Computed values

According to PBEsol, a Se substitutional on Cl in cubic antiperovskite Na₃OCl (substituted fraction x = 1/8) has a total spin moment per cell of 0.999 μ_B and a largest on-site spin moment of 0.152 μ_B.